Simulation summary

Na₃Mn₂SbO₆ [No. 12], substitutional Pb on the Mn site, 1 in 6 | PBEsol+DMFT | largest local d moment surviving at long times in the paramagnet 4.864 μB | largest instantaneous d-shell magnetic moment 4.877 μB
NiRh₂S₄ [No. 141], substitutional P on the S site, 1 in 16 | PBEsol+DMFT | largest local d moment surviving at long times in the paramagnet 0.213 μB | largest instantaneous d-shell magnetic moment 1.239 μB
Mg₅MnPt₆ [No. 71] | PBEsol+DMFT | largest local d moment surviving at long times in the paramagnet 3.962 μB | largest instantaneous d-shell magnetic moment 4.053 μB
ZrTaCo₄ [No. 216], neutral antisite Ta on the Zr sublattice, 24-atom cell | PBEsol+DMFT | largest local d moment surviving at long times in the paramagnet 0.353 μB | largest instantaneous d-shell magnetic moment 1.512 μB
NaBa3Ru2O9 [P-3m1], Sr substituting for Ba (site 1 of 2), 1 in 6 | PBEsol+DMFT | largest local d moment surviving at long times in the paramagnet 1.433 μB | largest instantaneous d-shell magnetic moment 2.118 μB
BaNi3 [R-3m] | PBEsol+DMFT | largest local d moment surviving at long times in the paramagnet 0.296 μB | largest instantaneous d-shell magnetic moment 1.000 μB | m*/m_band 2.017
MgTiCu₄ [No. 123] | PBEsol+DMFT | largest local d moment surviving at long times in the paramagnet 0.411 μB | largest instantaneous d-shell magnetic moment 1.695 μB
WFe₂Al [No. 123], substitutional Ga on the Al site, 1 in 8 | PBEsol+DMFT (remark: doubtful: the result may owe much to the strain of another method's geometry) | largest local d moment surviving at long times in the paramagnet 0.531 μB | largest instantaneous d-shell magnetic moment 1.759 μB
full-Heusler TiMn₂Al, substitutional In on the Al site, 1 in 8 | PBEsol+DMFT | largest local d moment surviving at long times in the paramagnet 1.521 μB | largest instantaneous d-shell magnetic moment 2.409 μB
Tl2RuCl2Br4 [C2/m], (001) surface, 11.7 Å film | PBEsol+DMFT | largest local d moment surviving at long times in the paramagnet 1.719 μB | largest instantaneous d-shell magnetic moment 2.118 μB
VCo₅ [No. 12] | PBEsol+DMFT | largest local d moment surviving at long times in the paramagnet 0.600 μB | largest instantaneous d-shell magnetic moment 1.891 μB | m*/m_band 1.880
PdNiP(100) surface [No. 129], 3.6 Å film | PBEsol+DMFT | largest local d moment surviving at long times in the paramagnet 0.067 μB | largest instantaneous d-shell magnetic moment 0.997 μB | m*/m_band 1.209
InNiO₃ [No. 161] | PBEsol+DMFT | largest local d moment surviving at long times in the paramagnet 0.710 μB | largest instantaneous d-shell magnetic moment 1.407 μB
PtNiRu2 [P4mm] | PBEsol+DMFT | largest local d moment surviving at long times in the paramagnet 0.180 μB | largest instantaneous d-shell magnetic moment 1.595 μB | m*/m_band 1.358
Ru7Ni3 [P-6m2] | PBEsol+DMFT | largest local d moment surviving at long times in the paramagnet 0.392 μB | largest instantaneous d-shell magnetic moment 1.581 μB
NiO [No. 166], substitutional Sc on the Ni site, 1 in 14 | PBEsol+DMFT | largest local d moment surviving at long times in the paramagnet 1.884 μB | largest instantaneous d-shell magnetic moment 1.914 μB